DFT results

RPBE + transition-state theory with a kT/h prefactor gives a Si dangling bond (backed by two Si and one Ge, a centre of the Pb family) near the interface of SiO2/Si0.75Ge0.25(001) strained to Si (0.9 Å into the Si0.75Ge0.25 from interface 1, total charge 0, reaction: Si• + H2S → Si-SH + H) (remark: one path at one site in one model; the released atom ends up bonded, not free; not checked against measurements) a base-10 logarithm of the zero-point-corrected forward rate in s⁻¹ at 125 °C of 10.2, a base-10 logarithm of the zero-point-corrected forward rate in s⁻¹ at 400 °C of 11.6, a decadic logarithm of the ZPVE-corrected rate constant of the reverse reaction in s⁻¹ at 125 °C of 4.8 and a decadic logarithm of the ZPVE-corrected rate constant of the reverse reaction in s⁻¹ at 400 °C of 8.3.
r²SCAN+rVV10 + transition-state theory with a kT/h prefactor predicts that a C₃≡Si• defect near the nitrided SiO2/4H-SiC interface on the (0001) and (000-1) faces (0.7 Å into the 4H-SiC from interface 1, the Si face, (0001), of 4H-SiC against nitrided SiO2, total charge 0, reaction: Si-H + HCl → Si-Cl + H2) (remark: one path at one site in one model; not checked against measurements) has a base-10 logarithm of the zero-point-corrected forward rate in s⁻¹ at 125 °C of 0.3 and a base-10 logarithm of the zero-point-corrected forward rate in s⁻¹ at 400 °C of 5.7.
r²SCAN+rVV10 + transition-state theory with a kT/h prefactor predicts that an N dangling bond (back-bonded to two Si) near the nitrided SiO2/Si(110) interface (0.3 Å into the amorphous SiO2 from interface 2, total charge 0, reaction: N-H + H′2 → N-H′ + HH′) (remark: one path at one site in one model; the same calculation in HSE06 missed its lab check) has a base-10 logarithm of the zero-point-corrected forward rate in s⁻¹ at 125 °C of -27.1, a base-10 logarithm of the zero-point-corrected forward rate in s⁻¹ at 400 °C of -10.5, a decadic logarithm of the ZPVE-corrected rate constant of the reverse reaction in s⁻¹ at 125 °C of -27.1 and a decadic logarithm of the ZPVE-corrected rate constant of the reverse reaction in s⁻¹ at 400 °C of -10.5.
HSE06+D3(BJ) + transition-state theory with a kT/h prefactor gives an O dangling bond (backed by one Si) near the interface of amorphous SiO2 on monolayer MoS2 (1.6 Å into the amorphous SiO2 from interface 1, total charge 0, reaction: O-H + H′2 → O-H′ + HH′) (remark: one path at one site in one model; this method missed its lab check) a base-10 logarithm of the zero-point-corrected forward rate in s⁻¹ at 125 °C of -13.8, a base-10 logarithm of the zero-point-corrected forward rate in s⁻¹ at 400 °C of -2.6, a decadic logarithm of the ZPVE-corrected rate constant of the reverse reaction in s⁻¹ at 125 °C of -13.8 and a decadic logarithm of the ZPVE-corrected rate constant of the reverse reaction in s⁻¹ at 400 °C of -2.7.
r²SCAN + transition-state theory with a kT/h prefactor gives oxygen vacancy near the GeO2/Ge(001) interface (5.1 Å into the amorphous GeO2 from interface 2, total charge +1, reaction: among the atoms of Ge-H-Ge, a step that breaks Ge-H and forms O-H) (remark: one path at one site in one model; a more direct path may be much lower; more than one step, with one saddle converged; not checked against measurements) a base-10 logarithm of the zero-point-corrected forward rate in s⁻¹ at 125 °C of -16.8, a base-10 logarithm of the zero-point-corrected forward rate in s⁻¹ at 400 °C of -4.5, a decadic logarithm of the ZPVE-corrected rate constant of the reverse reaction in s⁻¹ at 125 °C of -13.0 and a decadic logarithm of the ZPVE-corrected rate constant of the reverse reaction in s⁻¹ at 400 °C of -2.2.
r²SCAN+rVV10 + transition-state theory with a kT/h prefactor predicts that V_O near the interface of HfO2/SiO2 on Si0.75Ge0.25(001) pseudomorphically strained to Si (0.7 Å into the amorphous SiO2 from interface 1, the upper (001) face of Si0.75Ge0.25 against SiO2, total charge 0, reaction: Si-Si + HF → Si-F + H-Si) (remark: one path at one site in one model; not checked against measurements) has a base-10 logarithm of the zero-point-corrected forward rate in s⁻¹ at 125 °C of 1.3 and a base-10 logarithm of the zero-point-corrected forward rate in s⁻¹ at 400 °C of 6.3.
r²SCAN + transition-state theory with a kT/h prefactor predicts that a near-interface Ga dangling bond with three N back-bonds at SiO2 on both polar faces of Al0.25Ga0.75N (0.6 Å into the Al0.25Ga0.75N from interface 1, the metal face, (0001), of Al0.25Ga0.75N against SiO2, total charge 0, reaction: among the atoms of Ga-H + HF, a step that breaks Ga-H and O-H and forms Al-F, Ga-O, Ga-O and H-H) (remark: one path at one site in one model; a more direct path may be much lower; may include a change elsewhere in the stack; more than one step, with one saddle converged; not checked against measurements) has a base-10 logarithm of the zero-point-corrected forward rate in s⁻¹ at 125 °C of 4.0, a base-10 logarithm of the zero-point-corrected forward rate in s⁻¹ at 400 °C of 7.9, a decadic logarithm of the ZPVE-corrected rate constant of the reverse reaction in s⁻¹ at 125 °C of 9.1 and a decadic logarithm of the ZPVE-corrected rate constant of the reverse reaction in s⁻¹ at 400 °C of 10.9.
r²SCAN+rVV10 + transition-state theory with a kT/h prefactor predicts that a Ge dangling bond (backed by two Si and one Ge) near the interface of SiO2 on relaxed Si0.5Ge0.5(001) (0.5 Å into the Si0.5Ge0.5 from interface 2, total charge 0, reaction: Ge-H + H′2 → Ge-H′ + HH′) (remark: one path at one site in one model; the same calculation in HSE06 missed its lab check) has a base-10 logarithm of the zero-point-corrected forward rate in s⁻¹ at 125 °C of -13.9, a base-10 logarithm of the zero-point-corrected forward rate in s⁻¹ at 400 °C of -2.7, a decadic logarithm of the ZPVE-corrected rate constant of the reverse reaction in s⁻¹ at 125 °C of -13.9 and a decadic logarithm of the ZPVE-corrected rate constant of the reverse reaction in s⁻¹ at 400 °C of -2.7.
HSE06 + transition-state theory with a kT/h prefactor predicts that the Ga2In≡As• dangling-bond center near the Al2O3/In0.5Ga0.5As(110) interface (1.1 Å into the In0.5Ga0.5As from interface 2, the lower (110) face of In0.5Ga0.5As against Al2O3, total charge 0, reaction: As-H → bare As + H in a nearby bond) (remark: one path at one site in one model; the bonds that change differ from those named; not checked against measurements) has a base-10 logarithm of the zero-point-corrected forward rate in s⁻¹ at 125 °C of 2.7 and a base-10 logarithm of the zero-point-corrected forward rate in s⁻¹ at 400 °C of 7.1.